Calculated properties

With r²SCAN on HSE06 geometries, we obtain for Ti on Mg's site next to a vacancy of Mg in MgO [Fm-3m] (charge +2, spin 1, about C2v symmetry, nucleus: Mg with 6 O at 2.00 to 2.24 Å, 2.24 Å from the atom with the most spin, mean of 2 alike) (remark: HSE06, which gave the structure, may spread the hole too far; the isotropic part lacks core polarization) an isotropic ²⁵Mg hyperfine coupling a of 2.20 MHz and an axial ²⁵Mg hyperfine coupling b (A∥ = a + 2b) of -0.30 MHz.